First-principles data

With PET-OMat-S (machine-learned potential), we obtain for AgCuAs2S2 in Pmn21 a wavenumber of the lowest-lying optical phonon at the Brillouin zone centre (negative if imaginary) of 20.24 cm⁻¹.

Calculations on neutral antisite Mg on the Cd sublattice in ordered Mg0.5Cd0.5Se in I-42d (32-site supercell) with DFT-PBEsol yield a mean outward relaxation of the nearest neighbours around the defect of -0.060 Å and a maximum host-atom displacement Δr_max of 0.060 Å.